Simulation summary

Phosphorus incorporated on the antimony sublattice (PSb) in aluminum antimonide [No. 216] (charge state 0, defect concentration 1×10²⁰ cm⁻³, T = 300 K, within the RTA) was studied in r2SCAN + T-matrix and Boltzmann transport (remark: this method missed its lab check), where its phonon frequency at 50% cumulative lattice thermal conductivity equals 1.2 THz and its MFP below which phonons contribute 50% of the lattice thermal conductivity equals 490 nm. Within r2SCAN with HSE06 band edges, F on O's site in ferroelectric LiNbO3 [R3c] (remark: a further charge may be stable; this method missed its lab check) is found to have a most positive stable charge state of 1 e and a lowest stable charge state q of 0.00 e.